Computed values

When Zn at the Σ13 (431)[1̄11] STGB in bcc Mo (one impurity atom per 1.01 nm²) is calculated with r²SCAN (remark: not checked against measurements), the segregation energy to the free surface, referenced to a substitutional solute in bulk Mo, most favourable site on either fracture surface (negative favours segregation) is -1.40 eV. We ran PBEsol ΔSCF on r2SCAN+rVV10 geometries on a C atom (in C9H24HfN3; bonded to 2 H, N and C; one of 3 alike) of the adsorbed product of the step O-H* + Hf(NEtMe)4 → O-Hf(NEtMe)3* + HNEtMe on hydroxylated monoclinic HfO2(001), with 7.6 bridging OH per nm² (coverage 0.95 per nm²) (remark: its lab check passed, but had no case like this; the product may have lower forms) and found that its C 1s BE (vs. E_vac of the adsorbate-free surface, one-point calibration to experiment) is 290.36 eV.